First-principles data

Compound	Case	Functional	Remark	Result
hydroxylated rutile SnO2(110), with 4.7 terminal OH and 4.7 bridging OH per nm²	reaction O-H* + O-Sn(OH)3* → (O)2Sn(OH)2* + H2O (condensation; following O-H* + SnCl4 → O-SnCl3* + HCl and then O-SnCl3* + H2O → O-SnCl2(OH)* + HCl and then O-SnCl2(OH)* + H2O → O-SnCl(OH)2* + HCl and then O-SnCl(OH)2* + H2O → O-Sn(OH)3* + HCl; the grafted Sn is bonded to one O and one OH of the surface), 1.29 nm² cell	r2SCAN+rVV10	sensitive to the slab's thickness	R(H-O) in the transition-state geometry, new bond 1.14 Å; transition-state interatomic distance of the O–H bond broken in the reaction 1.27 Å; transition-state interatomic distance of the Sn–O bond broken in the reaction 2.11 Å; lower bound on the imaginary frequency of the transition state 88 cm⁻¹
hydroxylated bixbyite Y$_{2}$O$_{3}$(111) facet with bridging OH groups at a density of 3.1 per square nanometre	reaction OH* + MeOH → OMe* + H2O (surface group's replacement), 1.94 nm² cell	r2SCAN+rVV10	-	saddle-point distance R(H···O) of the bond formed in the reaction 1.29 Å; saddle-point distance R(Y···O) of the bond formed in the reaction 2.41 Å; saddle-point distance R(O···H) of the bond broken in the reaction 1.12 Å; Y-O distance at the transition state (a bond that the reaction breaks, shortest of 3) 2.35 Å; Y-O distance at the transition state (a bond that the reaction breaks, longest of 3) 3.75 Å